bare m-ZrO₂(1̄11) surface, surface Zr atom (bonded to 6 O, and to Br of the adsorbate; 1.3 Å below the adsorbate-free surface's top heavy atom) beside reacted HBr (split into Br (on Zr) and H (on O)), coverage 0.75 per nm² by r2SCAN ΔSCF on r2SCAN+rVV10 geometries (remark: its lab check passed, but had no case like this; its calibration, in a metal, may not carry over; other products may be lower; less sure for a transition metal in a compound) -> core-level Zr 3d5/2 binding energy (from the vacuum level of the adsorbate-free surface, calibrated to one measured line) 186.75 eV